InAlS3 (Pm-3m, no. 221)
functional: LAK
atomic volume: 20.8 Å³ per atom

NbPt (Pnma, no. 62), constrained to the NbCo lattice
functional: PBEsol
calculated E_gap: 0.00 eV
measured: unstrained NbPt (phase not stated): band gap 0 eV (a metal, no gap)

BaRuSbO6 (P312, no. 149)
functional: PBEsol
mean density of states in a window of roughly ±0.2 eV centred on EF: 0.263 states/eV per atom
spin polarization P close to the Fermi level: 74.34 %
largest on-site spin moment: 1.857 μ_B

Cr8Co (I4/mmm, no. 139)
functional: MEAM (force field)
atomic volume: 11.7 Å³ per atom

C2N2S2Se (Pnma), +3.6% biaxial strain in the (001) plane
functional: HSE06+D3(BJ)
calculated E_gap: 3.22 eV

La2AsBi (P4/mmm, no. 123)
functional: PBEsol
bulk modulus B0: 61 GPa

Li3Zn (Fm-3m, no. 225)
functional: AM05
remark: doubtful: it includes the strain energy of another functional's geometry
ΔEf: -0.05 eV/atom

Ca2ZnO3 (P-3m1)
functional: sX-LDA
calculated smallest valence-to-conduction band gap at the same k-point: 5.115 eV

Hf3Bi2Sb (Cmcm)
functional: r2SCAN
mean density of states in a window of roughly ±0.4 eV centred on EF: 0.477 states/eV per atom

NbRu5C4 (P4/mmm, no. 123)
functional: PBEsol
atomic volume: 10.6 Å³ per atom

Ge3Bi2Te6 (R-3m, no. 166), shear strain of +1.8% between the [1-100] and [0001] directions
functional: r²SCAN+rVV10
remark: doubtful
hole eff. mass (directional harmonic avg.): 0.113 mₑ

Cs2SnPbSe6 (P1, no. 1), (001) plane strained biaxially by -1%
functional: PBEsol
remark: doubtful
hole eff. mass (directional harmonic avg.): 1.607 mₑ